Simulation summary

[r2SCAN meta-GGA] non-crystalline Ga-Zn oxide of metal composition Ga:Zn = 1:2, O atom (bonded to 1 Ga and 2 Zn at 1.85 to 1.94 Å), defect-free, melt-quenched sample 7 (remark: such values missed their lab check; a learned potential made the glass): quadrupole coupling C_Q of ¹⁷O = 5.27 MHz, field-gradient asymmetry η = 0.42
[r2SCAN meta-GGA] non-crystalline Ga-Zn oxide of metal composition Ga:Zn = 5:1, O atom (bonded to 2 Ga and 1 Zn at 1.88 to 2.02 Å), defect-free, melt-quenched sample 3 (remark: such values missed their lab check; a learned potential made the glass): quadrupole coupling C_Q of ¹⁷O = 6.12 MHz, field-gradient asymmetry η = 0.65
[r2SCAN meta-GGA] amorphous multicomponent oxide with In, Ga and Zn cations in a mole ratio of 1:4:1, O atom (bonded to 2 Ga and 1 Zn; 2.60 Å from the defect) at an O vacancy holding one H (charge -1; as H on metal; the missing O was bonded to 1 In and 2 Ga; nearest metals Ga at 1.8 Å, Ga at 2.0 Å, In at 2.5 Å, Zn at 3.3 Å and Ga at 3.4 Å) (remark: such values missed their lab check; a learned potential made the glass; it may ionize in a larger cell; metals trap two of the electrons, and in HSE06 such forms are almost never as stable as charge +1): quadrupole coupling C_Q of ¹⁷O = 5.36 MHz, field-gradient asymmetry η = 0.53
[r2SCAN meta-GGA] amorphous multicomponent oxide with In, Ga and Zn cations in a mole ratio of 3:1:1, O atom (bonded to 3 In and 1 Zn; 2.64 Å from the defect) at an O vacancy (charge 0; the missing O was bonded to 2 In and 2 Zn; nearest metals Zn at 1.4 Å, Zn at 1.5 Å, In at 2.4 Å, In at 2.6 Å and Zn at 3.6 Å) (remark: such values missed their lab check; a learned potential made the glass): quadrupole coupling C_Q of ¹⁷O = 2.58 MHz, field-gradient asymmetry η = 0.29
[HSE06 on r2SCAN geometries] amorphous Ga-Zn oxide (Ga:Zn = 2:1), O atom (bonded to 1 Ga and 3 Zn; to 2 Ga and 3 Zn without the defect; 2.38 Å from the defect) at an O vacancy holding one H (charge -1; as H on metal; the missing O was bonded to 2 Ga and 2 Zn; nearest metals Ga at 1.6 Å, Ga at 2.1 Å, Zn at 2.4 Å, Zn at 3.3 Å and Zn at 3.4 Å) (remark: such values missed their lab check; a learned potential made the glass; metals trap two of the electrons; includes a lasting rearrangement of the glass): quadrupole coupling C_Q of ¹⁷O = -1.65 MHz
[HSE06 on r2SCAN geometries] amorphous multicomponent oxide with In, Ga and Zn cations in a mole ratio of 2:3:1, O atom (bonded to 4 In; 2.39 Å from the defect) at interstitial H (charge -1; as H on metal; nearest metals In at 1.9 Å, In at 2.0 Å, Ga at 2.7 Å, In at 3.1 Å and Zn at 3.2 Å) (remark: such values missed their lab check; a learned potential made the glass; usually not the lowest form at this charge; includes a lasting rearrangement of the glass): quadrupole coupling C_Q of ¹⁷O = -2.07 MHz
[r2SCAN meta-GGA] non-crystalline In-Ga oxide of metal composition In:Ga = 1:5, O atom (bonded to 1 In and 2 Ga; 2.40 Å from the defect) at an O vacancy holding one H (charge +1; as H on metal; the missing O was bonded to 3 Ga; nearest metals Ga at 1.9 Å, Ga at 2.1 Å, Ga at 2.4 Å, Ga at 3.4 Å and Ga at 3.6 Å) (remark: such values missed their lab check; a learned potential made the glass; includes a lasting rearrangement of the glass): quadrupole coupling C_Q of ¹⁷O = 7.03 MHz, field-gradient asymmetry η = 0.85
[HSE06 on r2SCAN geometries] amorphous In-Zn oxide (In:Zn = 2:1), O atom (bonded to 2 In and 2 Zn; 2.76 Å from the defect) at interstitial H (charge -1; as H on metal; nearest metals Zn at 1.7 Å, In at 2.0 Å, Zn at 2.5 Å, In at 3.1 Å and In at 3.3 Å) (remark: such values missed their lab check; a learned potential made the glass; usually not the lowest form at this charge; includes a lasting rearrangement of the glass): quadrupole coupling C_Q of ¹⁷O = -2.27 MHz
[r2SCAN meta-GGA] amorphous InGaZnO4 (cooled at 270 K/ps), O atom (bonded to 2 In and 1 Zn; 3.93 Å from the defect) at interstitial H (charge +1; as a hydroxyl; nearest metals Zn at 2.3 Å, Zn at 2.6 Å, In at 2.7 Å, Ga at 2.7 Å and Zn at 2.7 Å) (remark: such values missed their lab check; a learned potential made the glass): quadrupole coupling C_Q of ¹⁷O = 2.53 MHz, field-gradient asymmetry η = 0.30
[HSE06 on r2SCAN geometries] non-crystalline In-Zn oxide of metal composition In:Zn = 1:5, O atom (bonded to 4 Zn; 3.15 Å from the defect) at an O vacancy holding two H (charge +2; as one H on metal and a hydroxyl; the missing O was bonded to 2 In and 2 Zn; nearest metals Zn at 1.9 Å, Zn at 1.9 Å, In at 2.6 Å, In at 2.9 Å and Zn at 3.3 Å) (remark: such values missed their lab check; a learned potential made the glass; the sign means little, as η is near 1): quadrupole coupling C_Q of ¹⁷O = 2.32 MHz
[r2SCAN meta-GGA] amorphous multicomponent oxide with In, Ga and Zn cations in a mole ratio of 1:2:1, O atom (bonded to 2 In and 1 Ga; 3.00 Å from the defect) at an O vacancy (charge +2; the missing O was bonded to 2 In and 1 Ga; nearest metals Ga at 2.4 Å, In at 2.4 Å, In at 2.4 Å, Zn at 3.0 Å and In at 3.6 Å) (remark: such values missed their lab check; a learned potential made the glass): quadrupole coupling C_Q of ¹⁷O = 6.40 MHz, field-gradient asymmetry η = 0.46
[LAK on r2SCAN geometries] amorphous In-Ga-Zn oxide (In:Ga:Zn = 2:1:3), O atom (bonded to 4 In and 1 Zn; to 3 In and 1 Zn without the defect; 3.46 Å from the defect) at an O vacancy holding one H (charge -1; as H on metal; the missing O was bonded to 2 In and 2 Zn; nearest metals In at 1.4 Å, In at 2.3 Å, Zn at 2.4 Å, Zn at 3.1 Å and Zn at 3.1 Å) (remark: such values missed their lab check; a learned potential made the glass; it may ionize in a larger cell; metals trap two of the electrons, and in HSE06 such forms are almost never as stable as charge +1): quadrupole coupling C_Q of ¹⁷O = 1.94 MHz
[LAK on r2SCAN geometries] amorphous multicomponent oxide with In, Ga and Zn cations in a mole ratio of 2:1:2, O atom (bonded to 2 In and 1 Zn; 3.89 Å from the defect) at two interstitial H from a split H2 (charge 0; as one H on metal and a hydroxyl; the metals nearest to either H are In at 1.9 Å, Zn at 2.4 Å, Zn at 2.4 Å, Zn at 2.5 Å and Zn at 2.5 Å) (remark: such values missed their lab check; a learned potential made the glass): quadrupole coupling C_Q of ¹⁷O = -4.11 MHz
[LAK on r2SCAN geometries] non-crystalline In-Zn oxide of metal composition In:Zn = 1:2, O atom (bonded to 2 In and 1 Zn; 3.07 Å from the defect) at interstitial H (charge -1; as H on metal; nearest metals In at 1.9 Å, Zn at 2.0 Å, In at 2.2 Å, In at 3.2 Å and In at 3.2 Å) (remark: such values missed their lab check; a learned potential made the glass; usually not the lowest form at this charge; the sign means little, as η is near 1): quadrupole coupling C_Q of ¹⁷O = -3.64 MHz
[r2SCAN meta-GGA] amorphous In-Ga-Zn oxide (In:Ga:Zn = 5:1:3), O atom (bonded to 1 In, 1 Ga and 1 Zn; 3.56 Å from the defect) at an O vacancy (charge +2; the missing O was bonded to 2 In and 1 Ga; nearest metals In at 1.4 Å, In at 2.5 Å, Zn at 2.9 Å, Ga at 3.0 Å and Zn at 3.3 Å) (remark: such values missed their lab check; a learned potential made the glass; includes a lasting rearrangement of the glass): quadrupole coupling C_Q of ¹⁷O = 5.05 MHz, field-gradient asymmetry η = 0.23
[LAK on r2SCAN geometries] non-crystalline Ga-Zn oxide of metal composition Ga:Zn = 1:5, O atom (bonded to 4 Zn; 3.37 Å from the defect) at an O vacancy holding two H (charge +2; as one H on metal and a hydroxyl; the missing O was bonded to 1 Ga and 3 Zn; nearest metals Ga at 1.7 Å, Zn at 2.1 Å, Zn at 2.1 Å, Zn at 2.3 Å and Zn at 3.4 Å) (remark: such values missed their lab check; a learned potential made the glass; the sign means little, as η is near 1): quadrupole coupling C_Q of ¹⁷O = 2.24 MHz